Calculated properties

HISS predicts that V_Ga near the interface of pseudomorphic Al0.5Ga0.5N on GaN(0001) (1.0 Å into the Al0.5Ga0.5N from interface 2, the N-face (000-1) of GaN against Al0.5Ga0.5N, site bonded to 4 N) (remark: one site in one model; shallow levels aren't counted; the defect moves or rebonds away from this site; a broken-symmetry spin state) has a stable charge with the Fermi level at the VBM of GaN of 4 e and a stable charge with the Fermi level at the CBM of GaN of -3 e.
DFT-HSE06 gives near-interface V_O, SiO2 on the polar faces of GaN (a-SiO2/GaN(000-1) N-face, interface 2, 1.4 Å into the a-SiO2) (remark: one site in one model; shallow levels aren't counted; includes a wider rearrangement of the stack) a stable charge with the Fermi level at the VBM of GaN of 2 e and a stable charge with the Fermi level at the CBM of GaN of 0.00 e.
TASK predicts that a Ga vacancy near the GaN(0001)/Al2O3 interface (0.8 Å deep in GaN, interface 1, Ga-face (0001) GaN/Al2O3) (remark: one site in one model; shallow levels aren't counted; the defect moves or rebonds away from this site; includes a wider rearrangement of the stack) has a stable charge with the Fermi level at the VBM of GaN of 3 e and a stable charge with the Fermi level at the CBM of GaN of -3 e.
TASK predicts that F on N's site with added H near the interface of Si3N4 on the polar faces of GaN (6.1 Å deep in GaN, interface 1, Ga-face (0001) GaN/Si3N4) (remark: one site in one model; shallow levels aren't counted) has a stable charge with the Fermi level at the VBM of GaN of 3 e and a stable charge with the Fermi level at the CBM of GaN of 1 e.
DFT-r2SCAN gives Al2SiO5/GaN(0001) interface with a nearby nitrogen vacancy (in GaN, 3.5 Å from interface 2 (GaN (000-1), N face, against Al2SiO5), 4 Ga neighbours) (remark: one site in one model; shallow levels aren't counted) a stable charge with the Fermi level at the VBM of GaN of 3 e and a stable charge with the Fermi level at the CBM of GaN of 1 e.
DFT-HSE06 gives a Ga vacancy near the interface of pseudomorphic Al0.25Ga0.75N on GaN(0001) (4.2 Å into the GaN from interface 2, the N face, (000-1), of GaN against Al0.25Ga0.75N, at a site bonded to 4 N) (remark: one site in one model; shallow levels aren't counted; the defect moves or rebonds away from this site; includes a wider rearrangement of the stack) a stable charge with the Fermi level at the VBM of GaN of 4 e and a stable charge with the Fermi level at the CBM of GaN of -3 e.